an interstitial O2 molecule in amorphous In-Zn oxide (In:Zn = 1:2), Fermi level at the conduction band minimum, against O2 gas
functional: DD-PBE0
remark: a learned potential made the glass; not checked against measurements, and a related check on crystals missed; without dispersion
s.d. of the q = 0 defect formation energy (DFE) among sites next to voids: 0.31 eV
s.d. of the q = -1 defect formation energy (DFE) among sites next to voids: 0.30 eV
s.d. of the q = -2 defect formation energy (DFE) among sites next to voids: 0.28 eV